a-InGaZnO$_4$ at a low density of 5.53 g/cm³, O atom (bonded to 1 Ga and 2 Zn; 2.52 Å from the defect) at an O vacancy holding two H (charge +2; as one H on metal and a hydroxyl; the missing O was bonded to 2 In and 2 Zn; nearest metals In at 1.9 Å, In at 2.1 Å, Zn at 2.4 Å, Zn at 3.1 Å and Ga at 3.6 Å) by r2SCAN meta-GGA (remark: such values missed their lab check; a learned potential made the glass) -> quadrupole coupling C_Q of ¹⁷O 4.61 MHz, field-gradient asymmetry η 0.22
S_Ru at the Σ5(310)[001] STGB in RuAl (CsCl structure), segregant areal density 3.55 nm^-2 by r2SCAN meta-GGA (remark: the solute changed the boundary's structure) -> shortest S-Al distance 2.25 Å, shortest S-Ru distance 2.27 Å, expansion normal to the boundary, relative to the clean one 0.20 Å
the aqueous cleavage of the Si-O bond of Si(OSi(OH)3)(OH)2-OSi(OH)3 (a cluster model of SiO2) by HF with H3O⁺, 3 further explicit waters, etchant at 1 mol/L, its parts already together, associative path by r2SCAN-D4/SMD//B3LYP-D4 (remark: this method missed its lab check) -> Gibbs energy of the reactant complex relative to the separated reactants (25 °C) 7.9 kJ/mol, Gibbs energy of the first transition state relative to the separated reactants (Si-F forms and H transfer, 25 °C) 47.1 kJ/mol, Gibbs energy of the first intermediate relative to the separated reactants (adduct, 25 °C) 21.0 kJ/mol, Gibbs energy of the second intermediate relative to the separated reactants (adduct, 25 °C) 39.4 kJ/mol, Gibbs energy of the third intermediate relative to the separated reactants (adduct, 25 °C) 34.9 kJ/mol, Gibbs energy of the fourth transition state relative to the separated reactants (Si-O breaks, 25 °C) 36.6 kJ/mol
c-Si, (Pt$_{\mathrm{Si}}$ + Al$_{\mathrm{Si}}$) complex, charge 0, spin 1/2, about C1 symmetry, nucleus: Pt with 3 Si at 2.34 to 2.35 Å and 1 Al at 2.44 Å, part of the defect, 2.35 Å from the atom with the most spin by PBEsol on HSE06 geometries (remark: transition-metal guests' couplings missed their lab check; the orbital term is left out, and may be large) -> axial ¹⁹⁵Pt hyperfine coupling b (A∥ = a + 2b) 196 MHz
amorphous indium gallium zinc oxide with an atomic ratio of In:Ga:Zn = 10:1:1, In atom (bonded to 5 O; 3.96 Å from the defect) at an O vacancy holding one H (charge +1; as H on metal; the missing O was bonded to 3 In; nearest metals In at 2.0 Å, In at 2.3 Å, In at 2.4 Å, In at 3.1 Å and In at 3.6 Å) by r2SCAN meta-GGA (remark: such values missed their lab check, which had only other elements; a learned potential made the glass) -> quadrupole coupling C_Q of ¹¹⁵In 101 MHz, field-gradient asymmetry η 0.45
amorphous In-Zn-O with In:Zn = 1:5, O atom (bonded to 1 In and 3 Zn at 1.99 to 2.08 Å), quenched sample no. 1, free of defects by HSE06 on r2SCAN geometries (remark: such values missed their lab check; a learned potential made the glass) -> quadrupole coupling C_Q of ¹⁷O -2.91 MHz
amorphous indium gallium zinc oxide with an atomic ratio of In:Ga:Zn = 1:1:2, O atom (bonded to 3 In and 1 Zn at 1.97 to 2.22 Å), quenched sample no. 4, free of defects by HSE06 on r2SCAN geometries (remark: such values missed their lab check; a learned potential made the glass) -> quadrupole coupling C_Q of ¹⁷O -3.17 MHz
Σ59 (553)[1-10] symmetric tilt grain boundary in bcc Mo by r2SCAN meta-GGA (remark: this method missed its lab check) -> grain boundary energy 2.148 J/m², excess volume per area 0.25 Å
the gas-phase dissociative electron attachment e⁻ + InMe2(OiPr) → InMe2 + OiPr⁻ by CCSD(T)//ωB97X-D3(BJ) (remark: not checked against measurements) -> thermochemical threshold energy at 0 K 1.78 eV
amorphous Si$_4$O$_5$N$_2$ network, one NH3 molecule, at the migration bottleneck of one glass model, inside a ring with 6 Si, 1 N and 5 O members, centred 1.67 Å from the nearest atom before gas insertion, tightest contact 1.78 Å from guest H to host O by r2SCAN on r2SCAN+rVV10 geometries (remark: not checked against measurements; a learned potential made the glass) -> barrier to permeation (highest point of the easiest path through the glass, relative to the free gas) 1.19 eV, barrier to diffusion (highest point of the easiest path through the glass, relative to the lowest site) 1.92 eV
β-ZrF4(100) with one added ZrF4 unit, reaction Zr* + 4 F* + 2 HNMe2(g) → ZrF2(NMe2)2(g) + 2 HF(g) at the added Zr atom (originally bonded to 6 F), 1.54 nm² cell by ωB97M-V//r2SCAN+rVV10 (remark: r2SCAN+rVV10 missed its lab check on which materials etch) -> overall reaction energy per atom removed 4.39 eV
hexagonal AgScGe (P$\bar{6}$2m, hexagonal), relaxed using the r2SCAN functional by HSE06 hybrid DFT -> ballistic conductance per area (across the (0001) plane) 0.111 ×10¹⁵ S/m², ballistic conductance per area (across the (10-10) plane) 0.0446 ×10¹⁵ S/m², ballistic conductance per area (across the (11-20) plane) 0.0436 ×10¹⁵ S/m², ballistic conductance per area (across the (10-11) plane) 0.0967 ×10¹⁵ S/m²
the reaction OH* → H* + O* on Al/Ni-terminated NiAl(110) by harmonic transition-state theory on RPBE//rev-vdW-DF2 -> log10 of the forward rate constant in s⁻¹ (200 °C) 4.2, log10 of the forward rate constant in s⁻¹ (300 °C) 5.6, log10 of the forward rate constant in s⁻¹ (400 °C) 6.7, log10 of the backward rate constant in s⁻¹ (300 °C, per site at unit coverages) 3.1
[Co(C$_2$H$_4$NO$_2$)(H$_2$O)$_4$]2+ (solvent: water), octahedral, singlet, ligand bound by 1 amine N and 1 carboxyl O; ligand, in any protonation state: glycinate by B3LYP-D4/C-PCM with no outer waters -> O-H bond length of the most positive H 0.975 Å, zero-point energy 464.1 kJ/mol, coordination number of Co 6
reaction C2H4* → 2 CH2* on Mo/N-terminated β-Mo2N(001) by RPBE//rev-vdW-DF2 (remark: not checked against measurements) -> reaction energy (each species adsorbed separately) 0.10 eV
Ge(111) slab with a single H atom adsorbed on every top-layer atom, band of the Ge-H stretch of GeH bonded to three Ge (one mode per cell) at the reacting site before the step Ge-H* + HfCl4 → Ge-HfCl3* + HCl, lateral cell size 1.2 nm² by GGA-PBEsol (remark: not checked against measurements) -> infrared intensity (per cell, field normal to the surface) 21 km/mol
single gas-phase pair of neutral As and I atoms, lowest-energy state found, zero impact parameter, as a function of c.m. collision energy by scalar-relativistic r2SCAN (remark: not checked against measurements) -> distance of closest approach (at 1 eV) 1.962 Å, distance of closest approach (at 3 eV) 1.877 Å, distance of closest approach (at 10 eV) 1.700 Å, distance of closest approach (at 30 eV) 1.470 Å, distance of closest approach (at 100 eV) 1.171 Å, distance of closest approach (at 300 eV) 0.914 Å
reaction Co(acac)2* → Co(CH3C(O)CHC(CH2)O)(acac)* + H* on Al/Co-terminated CoAl(110), acac: acetylacetonate by harmonic transition-state theory on optB88-vdW//rev-vdW-DF2 (remark: the same calculation in rev-vdW-DF2 missed its lab check on barriers; the program warned about an electronic state) -> log10 of the backward rate constant in s⁻¹ (300 °C, per site at unit coverages) 4.0
single W adatom on W(110) with the in-plane lattice compressed by 1.5% in both directions by RPBE (remark: the same calculation in r2SCAN+rVV10 missed its lab check on metal adatoms) -> adsorption energy from the free atom (negative if bound) -6.420 eV
theta-Al$_2$Cu, Nb$_{\mathrm{Al}}$ center by RPBE (remark: not checked against measurements) -> lowest principal value of the elastic dipole (positive if it expands the crystal) -1.9 eV, middle principal value of the elastic dipole (positive if it expands the crystal) 0.1 eV, highest principal value of the elastic dipole (positive if it expands the crystal) 2.3 eV
gas-phase reaction HfCl4 + SiH3OSiOSiH3 → Hf(SiCl(OSiH3)2)Cl3, second reactant: a molecular model of a twofold Si, which is a silylene; surface modeled: silica by ωB97M-V//ωB97X-D3(BJ) (remark: not checked against measurements) -> reaction enthalpy at 298 K -29.6 kJ/mol, Gibbs energy of reaction at 100 °C and 1 bar 29.9 kJ/mol, Gibbs energy of reaction at 200 °C and 1 bar 48.0 kJ/mol, Gibbs energy of reaction at 300 °C and 1 bar 66.4 kJ/mol, Gibbs energy of reaction at 400 °C and 1 bar 84.9 kJ/mol
adsorbate-free Ru(0001), band of the B-Cl stretch of Cl bonded to B and Ru (mixed with the Ru-B stretch of B bonded to two Cl and three Ru; one mode per cell) at the reacting site after the step BCl3 → BCl2* + Cl*, lateral cell size 1.0 nm² by GGA-PBEsol (remark: not checked against measurements; the product may have lower forms) -> infrared intensity (per cell, field normal to the surface) 26 km/mol
biaxially strained GaN(10$\bar{1}$0) (+3.0% in plane, otherwise clean), reaction CH3* + H* → CH4(g) (recombinative desorption) at two bonded surface atoms (Ga-CH3 and N-H), 1.40 nm² slab cell by ωB97M-V//r2SCAN+rVV10 (remark: r2SCAN+rVV10 missed its lab check on barriers) -> activation barrier 2.55 eV, reverse barrier (from the adsorbed products) 1.14 eV
the reaction NO* → N* + O* on Si-terminated Mo5Si3(110) by optB88-vdW//rev-vdW-DF2 (remark: not checked against measurements) -> reaction energy (each species adsorbed separately) -2.75 eV